First-principles data

Calculations on v_Te-mediated Cl_Te diffusion in zinc-blende ZnTe in F-43m (charge state +3) with HSE (remark: The guest and the vacancy have formal charges of one sign, so they may repel, and be kept together only by the definition; The lowest form's or the saddle's largest moves, in the smaller cell and then in HSE06, add up to over 0.8 Å, so HSE06's value is less sure) yield an energy barrier for three-dimensional migration of 1.36 eV and a highest transition-state energy among solute hops of 0.44 eV. Calculations on v_Si-mediated Ga_Si diffusion in 3C-SiC (charge state -2, unpaired electrons: 3) with RPA+ on r2SCAN's orbitals (remark: The lowest form has the vacancy as far from the guest as the definition allows, so they may repel, and be kept together only by the definition; If the spin changes on the way, to 1 unpaired electrons, the barrier in r2SCAN could be as low as 3.69 eV; If the spin changes on the way, to 1 unpaired electrons, the barrier in HSE06 could be as low as 3.60 eV; r2SCAN's gap at that k-point is only 0.17 eV in one structure, and the RPA is unsure at small gaps; The program warned of lost_moment; this method missed its lab check) yield a migration barrier in all three dimensions of 3.84 eV. With RPA+ on r2SCAN's orbitals, we obtain for diffusion of interstitial F in zinc-blende CdTe (charge state -1) (remark: this method missed its lab check) a migration barrier in all three dimensions of 0.97 eV. With r²SCAN, we obtain for Ag migration by the interstitial mechanism in La2O3 in P-3m1 (hexagonal, charge +1) a migration energy in the (0 0 1) plane of 0.85 eV and a 3D migration energy Em (upper bound) of 1.82 eV. With HSE, we obtain for diffusion of interstitial H in orthorhombic Si2N2O (charge state -1) (remark: this method missed its lab check) a migration energy along the [0 1 0] direction of 0.92 eV. With r²SCAN, we obtain for diffusion of interstitial N in fluorite-type CaF2 (charge state +1, unpaired electrons: 2) (remark: this method missed its lab check) a migration barrier in all three dimensions of 0.65 eV. Calculations on diffusion of interstitial Hf in ordered zinc-blende SiGe in F-43m (charge state 0, unpaired electrons: 2) with HSE (remark: If the spin changes on the way, to 0 unpaired electrons, the barrier in HSE06 could be as low as 1.75 eV) yield an energy barrier for three-dimensional migration of 1.95 eV. Calculations on diffusion of interstitial N in garnet Y3Al5O12 (charge state +3) with HSE (remark: In earlier runs, with structures that HSE06 relaxed itself, its barrier was 1.31 eV, so r2SCAN's may not suit this or the later methods; this method missed its lab check) yield a migration barrier in all three dimensions of 1.19 eV. Calculations on diffusion of interstitial O in Lu2 O4 Sr1 in Cmcm (ion charge: -2, path: the easiest) with r2SCAN on a learned potential's paths yield a migration energy barrier of 0.34 eV. With r2SCAN on a learned potential's paths, we obtain for Au vacancy migration in B2 AuZn (path: the easiest) a migration energy barrier of 0.67 eV. With r2SCAN on a learned potential's paths, we obtain for Lu vacancy migration in M'-LuTaO4 (ion charge: 3, path: the easiest) a migration energy barrier of 2.59 eV. Calculations on diffusion of interstitial Mg in monoclinic HfO2 (charge state +2) with r²SCAN (remark: this method missed its lab check) yield a diffusion barrier in the (-1 0 2) plane of 2.73 eV. With HSE, we obtain for diffusion of interstitial N in anatase TiO2 (charge state +3) (remark: this method missed its lab check) a migration barrier in all three dimensions of 1.78 eV. Calculations on diffusion of interstitial Mg in wurtzite AlN in P63mc (charge state +2) with r²SCAN yield a migration energy in the (0 0 1) plane of 1.88 eV and a 3D migration energy Em (upper bound) of 2.15 eV. Calculations on v_Si-mediated As_Si diffusion in diamond-cubic Si in Fd-3m (charge state -1, unpaired electrons: 2) with r²SCAN (remark: If the spin changes on the way, to 0 unpaired electrons, the barrier in r2SCAN could be as low as 1.15 eV; If the spin changes on the way, to 0 unpaired electrons, the barrier in HSE06 could be as low as 1.19 eV) yield an energy barrier for three-dimensional migration of 1.35 eV and a highest transition-state energy among solute hops of 0.94 eV. With RPA+ on HSE06's orbitals, we obtain for Cl migration by the interstitial mechanism in SnO (tetragonal, charge +1) (remark: this method missed its lab check) a diffusion barrier in the (0 0 1) plane of 1.22 eV.